Calculations on a Ga<sub>6</sub>CuPd<sub>5</sub>(010) slab (space group #65) (13.0 Å film) with HISS yield a theoretical band-gap energy of 0.00 eV.
Calculations on a LiO<sub>3</sub>(010) slab (space group #44) (9.9 Å film) with optB88-vdW yield a theoretical band-gap energy of 0.00 eV.
Calculations on FeCo4Al3 (space group P4/mmm) with DFT (LDA) yield a theoretical band-gap energy of 0.00 eV.
With DFT-HSE06, we obtain for CoVGe (space group #62) a theoretical band-gap energy of 0.00 eV.
With DFT-HSE06, we obtain for Sn<sub>3</sub>TaTe<sub>4</sub>S<sub>2</sub>Se<sub>2</sub> (space group #6) a theoretical band-gap energy of 0.00 eV.
With MS0, we obtain for a sheet of HfTe (space group P4/nmm) (3 layers) a theoretical band-gap energy of 0.00 eV.
Calculations on RbZnInAs2 (space group C2/m) with DFT-HSE06 yield a theoretical band-gap energy of 1.01 eV.
With DFT-HSE06, we obtain for MgV4GaC2 (space group P-6m2) a theoretical band-gap energy of 0.00 eV.
With HISS, we obtain for a SnInCu<sub>6</sub>(11-20) slab (space group #187) (10.9 Å film) a theoretical band-gap energy of 0.00 eV.
Calculations on Ra<sub>2</sub>TeH<sub>2</sub> (space group #139) with r2SCAN0 yield a theoretical band-gap energy of 3.48 eV.
Calculations on the (100) surface of Zr2PtGe2 (space group P4/mbm) (9.8 Å film) with DFT-HSE06 yield a theoretical band-gap energy of 0.00 eV.
Calculations on Mg<sub>2</sub>BaS<sub>3</sub> (space group #71) with RS-DDH yield a theoretical band-gap energy of 3.46 eV.
Calculations on Ba2CPNBr2 (space group Cm) with DFT (LDA) yield a theoretical band-gap energy of 2.67 eV.
With DFT-HSE06, we obtain for Hg<sub>3</sub>Pb<sub>3</sub>SeS<sub>5</sub> (space group #8) a theoretical band-gap energy of 1.56 eV.
With DFT-HSE06, we obtain for the (001) surface of HfPdSi (space group Pnma) (3.8 Å film) a theoretical band-gap energy of 0.00 eV.
Calculations on HfSrP<sub>2</sub> (space group #160) with SCAN+rVV10 yield a theoretical band-gap energy of 0.00 eV.
With HSEsol, we obtain for MoGe<sub>2</sub>O<sub>6</sub> (space group #15) a theoretical band-gap energy of 1.63 eV.
With DFT-r2SCAN, we obtain for a slab cut parallel to the (100) plane of SnZr<sub>2</sub> (about 8 Å thick, with Al for the outermost Sn) a theoretical band-gap energy of 0.00 eV.
With DFT (LDA), we obtain for a Zn<sub>4</sub>Mg<sub>5</sub>(100) slab (space group #139) (17.5 Å film) a theoretical band-gap energy of 0.00 eV.
With DFT-PBEsol, we obtain for a Sn<sub>3</sub>In(100) slab (space group #139) (4.7 Å film) a theoretical band-gap energy of 0.00 eV.
Calculations on SnGe2SiTe8 (space group P-4) with DFT-HSE06 yield a theoretical band-gap energy of 0.69 eV.
With HSEsol, we obtain for a Sn<sub>2</sub>Ni<sub>3</sub>Sb(110) slab (space group #63) (5.9 Å film) a theoretical band-gap energy of 0.00 eV.
With sX-LDA, we obtain for ZnPbTe<sub>2</sub> (space group #160) a theoretical band-gap energy of 0.95 eV.
Calculations on an ordered Ga<sub>0.6</sub>Al<sub>0.4</sub>As(100) slab (space group #119) (4.0 Å film) with DFT-PBEsol yield a theoretical band-gap energy of 1.61 eV. In the lab, Ga0.6Al0.4As (alloy, F-43m) shows a band gap of 1.92 eV (film, 296 K, band-edge photoluminescence peak energy, composition by AES).
Calculations on the (110) surface of Y2ScZn (space group P4mm) (12.1 Å film) with DFT-HSE06 yield a theoretical band-gap energy of 0.00 eV.
Calculations on a Ni<sub>6</sub>Pd<sub>2</sub>N(111) slab (space group #225) (16.9 Å film) with BLYP yield a theoretical band-gap energy of 0.00 eV.
With HISS, we obtain for CuKH<sub>2</sub> (space group #12) a theoretical band-gap energy of 2.64 eV.
Calculations on Au4Cu5Zn (space group C2/m) with DFT-HSE06 yield a theoretical band-gap energy of 0.00 eV.
Calculations on the (10-10) surface of BaCa6 (space group R-3) (14.2 Å film) with DFT-r2SCAN yield a theoretical band-gap energy of 0.00 eV.
With HSEsol, we obtain for orthorhombic GdF<sub>3</sub> a theoretical band-gap energy of 9.74 eV. When GdF3 (Pnma) is measured, the band gap is 11.0 eV (film).
With EV93, we obtain for K<sub>2</sub>CsBr<sub>3</sub> (space group #164) a theoretical band-gap energy of 5.07 eV.
With DFT-HSE06, we obtain for InMo<sub>3</sub>Cr<sub>2</sub>V<sub>6</sub> (space group #71) a theoretical band-gap energy of 0.00 eV.